Calculated properties

With scalar-relativistic ωB97M-V, we obtain for an isolated neutral V–Zr atom pair (lowest electronic state found, spin-unrestricted) (remark: unlike r2SCAN's) a net number of unpaired spins (1.6 Å apart) of 3.
Calculations on an isolated neutral K–Fe atom pair (lowest electronic state found, spin-unrestricted) with scalar-relativistic r²SCAN yield a net number of unpaired spins (1.8 Å apart) of 3, a net number of unpaired spins (2 Å apart) of 3, a net number of unpaired spins (2.2 Å apart) of 3 and a net number of unpaired spins (2.4 Å apart) of 3.
With scalar-relativistic r²SCAN, we obtain for an isolated neutral Kr–I atom pair (lowest electronic state found, spin-unrestricted) a net number of unpaired spins (1.3 Å apart) of 1, a net number of unpaired spins (1.4 Å apart) of 1, a net number of unpaired spins (1.5 Å apart) of 1, a net number of unpaired spins (1.6 Å apart) of 1, a net number of unpaired spins (1.8 Å apart) of 1 and a net number of unpaired spins (2 Å apart) of 1.
With scalar-relativistic r²SCAN, we obtain for an isolated neutral S–Zn atom pair (lowest electronic state found, spin-unrestricted) a net number of unpaired spins (0.2 Å apart) of 2, a net number of unpaired spins (0.25 Å apart) of 2, a net number of unpaired spins (0.3 Å apart) of 2, a net number of unpaired spins (0.35 Å apart) of 2, a net number of unpaired spins (0.4 Å apart) of 2 and a net number of unpaired spins (0.45 Å apart) of 2.
With scalar-relativistic r²SCAN, we obtain for an isolated neutral Mg–Au atom pair (lowest electronic state found, spin-unrestricted) a net number of unpaired spins (1.2 Å apart) of 1, a net number of unpaired spins (1.3 Å apart) of 1, a net number of unpaired spins (1.4 Å apart) of 1, a net number of unpaired spins (1.5 Å apart) of 1, a net number of unpaired spins (1.6 Å apart) of 1 and a net number of unpaired spins (1.8 Å apart) of 1.
Calculations on an isolated pair of neutral C and Ba atoms (lowest electronic state found, spin-unrestricted) with scalar-relativistic ωB97M-V (remark: unlike r2SCAN's) yield a net number of unpaired spins (0.25 Å apart) of 0.00.
Calculations on an isolated pair of neutral P and I atoms (lowest electronic state found, spin-unrestricted) with scalar-relativistic ωB97M-V (remark: unlike r2SCAN's) yield a net number of unpaired spins (0.35 Å apart) of 0.00.
Calculations on an isolated pair of neutral C and Si atoms (lowest electronic state found, spin-unrestricted) with scalar-relativistic r²SCAN yield a net number of unpaired spins (1.5 Å apart) of 2.
With scalar-relativistic r²SCAN, we obtain for an isolated pair of neutral Ca and Lu atoms (lowest electronic state found, spin-unrestricted) a net number of unpaired spins (1.3 Å apart) of 3, a net number of unpaired spins (1.4 Å apart) of 3, a net number of unpaired spins (1.5 Å apart) of 3, a net number of unpaired spins (1.6 Å apart) of 3, a net number of unpaired spins (1.8 Å apart) of 3 and a net number of unpaired spins (2 Å apart) of 3.
With scalar-relativistic r²SCAN, we obtain for an isolated neutral Cr–Ru atom pair (lowest electronic state found, spin-unrestricted) (remark: spin-contaminated, so the true ground state's may differ) a net number of unpaired spins (1.4 Å apart) of 2, a net number of unpaired spins (1.8 Å apart) of 2 and a net number of unpaired spins (2 Å apart) of 2.
With scalar-relativistic CCSD(T), we obtain for an isolated neutral Rh–Bi atom pair (lowest electronic state found, spin-unrestricted) (remark: unlike r2SCAN's) a net number of unpaired spins (1.5 Å apart) of 0.00 and a net number of unpaired spins (2.4 Å apart) of 0.00.
Calculations on an isolated pair of neutral I and Re atoms (lowest electronic state found, spin-unrestricted) with scalar-relativistic r²SCAN yield a net number of unpaired spins (0.4 Å apart) of 0.00, a net number of unpaired spins (0.5 Å apart) of 2, a net number of unpaired spins (0.7 Å apart) of 2, a net number of unpaired spins (0.8 Å apart) of 2, a net number of unpaired spins (0.9 Å apart) of 2 and a net number of unpaired spins (1 Å apart) of 2.